First-principles data

La,V-codoped polar orthorhombic HfO₂ (Pca2₁) with 6.25% La and 6.25% V on the cation sites, cell and ions relaxed to zero stress, single Hf₂₈La₂V₂O₆₄ SQS cell, single-domain state, 1 along the long axis, 3 along P measured from the fluorite phase / HSE06 (remark: not checked against measurements) / elastic stiffness coefficient c11 (Voigt notation): 256 GPa / elastic stiffness coefficient c22 (Voigt notation): 355 GPa / elastic stiffness coefficient c33 (Voigt notation): 378 GPa / elastic stiffness coefficient c23 (Voigt notation): 125 GPa / elastic stiffness coefficient c13 (Voigt notation): 79 GPa / elastic stiffness coefficient c12 (Voigt notation): 96 GPa
GaAlAs₂ in the P-4m2 structure with 3.12% substitution of As by Si (6.8×10²⁰ cm⁻³), ordered alloy, neutral dopants in a periodic supercell, undoped r2SCAN lattice parameters, without SOC / TASK on r²SCAN geometries (remark: not checked against measurements) / Fermi-surface band velocity as a fraction of the undoped band's, corrected for folding by the dopant superlattice: 0.95 / spectral weight retained by the unfolded band at E_F: 86 % / Si band character at E_F: 7.1 % / pre-doping band weight on the replaced atom at E_F: 2.5 %